Calculated properties

bare Mo(110) slab, H2 adsorbed on a full inhibitor layer of hexanethiol (bound by HexSH → C6H13* + S* + ½ H2; 2.6 per nm²), surface cell area 1.54 nm² / rev-vdW-DF2//r2SCAN+rVV10 (remark: r2SCAN+rVV10 missed its lab check on layers' densities and losses) / molecular adsorption energy (negative if bound): -0.09 eV
a-Al$_2$O$_3$ with an OH site density of 7.2 sites/nm², tetrakis(dimethylamido)molybdenum adsorbed on a full inhibitor layer of acetylacetone (enol) (bound by Hacac + OH* → C5H7O2* + H2O; 3.6 per nm²), less one molecule per cell,, surface cell area 1.11 nm² / optB88-vdW//r2SCAN+rVV10 (remark: not checked against measurements; one patch of a glass that a learned potential made; the slab has a lower form) / molecular adsorption energy (negative if bound): -1.04 eV
bare Cu(111) slab, (cyclopentadienyl)tris(dimethylamido)hafnium adsorbed on a full inhibitor layer of 2,2,6,6-tetramethyl-3,5-heptanedione (enol) (bound by Hthd → C11H19O2* + ½ H2; 1.3 per nm²), less one molecule per cell,, surface cell area 1.48 nm² / r2SCAN+rVV10 (remark: not checked against measurements) / molecular adsorption energy (negative if bound): -1.43 eV
a-SiO$_2$ with an OH site density of 4.1 sites/nm², MoO2Br2 adsorbed, surface cell area 1.45 nm² / rev-vdW-DF2//r2SCAN+rVV10 (remark: not checked against measurements; one patch of a glass that a learned potential made; the slab has a lower form) / molecular adsorption energy (negative if bound): -0.82 eV